Calculated properties

Crystal; Symmetry; Theory; Remark; ΔHf [eV per atom]
ZrIn2Ga; I4/mmm, no. 139; DFT-LDA; -; -0.41
AgPO3; C2/m, no. 12; BEEF-vdW; -; -1.32
Sc2S2Te; R3m, no. 160; rVV10; -; -1.71
Sr3CaSn2O8; Pm, no. 6; r²SCAN; -; -2.63
HfTiMoNi; P4mm, no. 99; HSE; -; -0.21
BaSr2CaSe4; P2/m, no. 10; r²SCAN; -; -2.33
AgGa4AlSe8; P-42m; SevenNet-l3i5+D3(BJ) (machine-learned potential); -; -0.57
Ta2VB4; Immm, no. 71; optB88-vdW; doubtful: it includes the strain energy of another functional's geometry; -0.72